* PbSn₂SSe₂ (P3m1, #156): PBEsol ΔH_f -0.48 eV/atom
* GeSi3O8 (C2), -2.25% biaxial strain in the (001) plane, other dimensions held: HSE06@PBE calculated VBM–CBM gap 6.63 eV
* CdIn2Se4 (I-42m), -1.2% biaxial strain in the (001) plane: HSE06@PBE calculated E_g (direct) 1.494 eV; vs measured: unstrained CdIn2Se4 (pseudocubic, P-42m): smallest direct gap 1.72 eV (300 K, optical)
* ordered Sn₀.₅Ge₀.₅O, 2D sheet, +1.2% uniaxial strain along the shortest lattice vector: HSEsol calculated E_g (direct) 4.051 eV
* TaNbN2 (Imm2): PET-MAD-S 1.6 (machine-learned potential) energy relative to the P6̄m2 ordering with 25% unlike pairs -2.931 meV atom⁻¹
* NaAlNBr (R3m), at 3 GPa: PBEsol V/N 20.6 Å^3/atom
* ordered Ge₀.₅Si₀.₅O₂ (P2₁, #4), external pressure of 6 GPa: MACE-MPA-0 (machine-learned potential) V/N 12.7 Å^3/atom
* WMoTe4 (C2/m), +0.8% uniaxial strain along [001]: rev-vdW-DF2 V/N 25.5 Å^3/atom